Computed values

Within r²SCAN+rVV10, a P4mm PbTiO3(001) slab between two RuO2-terminated SrRuO3(001) electrodes held at the same potential (17 cation planes thick, ending in PbO, cubic perovskite SrRuO3 strained to fit the film, abrupt single-domain model, with La in place of all the outermost cations at its top interface, polarized away from the top interface, planes counted from the interface that the polarization points away from) (remark: not checked against measurements) is found to have a plane-resolved DOS at E = EF in cation plane no. 7 of 3.6e-07 per eV per cation, a plane-resolved DOS at E = EF in cation plane no. 8 of 5e-07 per eV per cation, a plane-resolved DOS at E = EF in cation plane no. 9 of 7.3e-07 per eV per cation, a plane-resolved DOS at E = EF in cation plane no. 10 of 6.5e-06 per eV per cation, a plane-resolved DOS at E = EF in cation plane no. 11 of 6.5e-06 per eV per cation and a plane-resolved DOS at E = EF in cation plane no. 12 of 0.00024 per eV per cation.
a ferroelectric o-phase (Pca21) Hf0.5Zr0.5O2 (001) layer between two grounded N-terminated TiN (111) contacts (8 cation planes thick, ordered alloy, rock-salt TiN strained to fit the film, abrupt single-domain model, polarization counted from cubic fluorite, planes counted from the interface that the polarization points away from) was studied in r²SCAN+rVV10 (remark: not checked against measurements; an electrode reconstructed), where its plane-resolved DOS at E = EF in cation plane no. 7 equals 0.00029 per eV per cation and its plane-resolved DOS at E = EF in cation plane no. 8 equals 0.0041 per eV per cation.
Within r²SCAN+rVV10, a wurtzite ZnO(0001) thin-film capacitor with its top and bottom Ni(111) electrodes shorted together (8 cation planes thick, fcc Ni strained to fit the film, abrupt single-domain model, planes counted from the interface that the polarization points away from) (remark: not checked against measurements) is found to have a plane-resolved DOS at E = EF in cation plane no. 7 of 0.0070 per eV per cation and a plane-resolved DOS at E = EF in cation plane no. 8 of 0.034 per eV per cation.
Within r²SCAN+rVV10, a shorted capacitor of wurtzite AlN (0001) on Pt(111) and under Ti-ended TiN(111) (8 cation planes thick, fcc Pt and rock-salt TiN strained to fit the film, abrupt single-domain model, polarized toward the top interface, planes counted from the interface that the polarization points away from) (remark: not checked against measurements; an electrode reconstructed) is found to have a plane-resolved DOS at E = EF in cation plane no. 7 of 0.0012 per eV per cation and a plane-resolved DOS at E = EF in cation plane no. 8 of 0.0044 per eV per cation.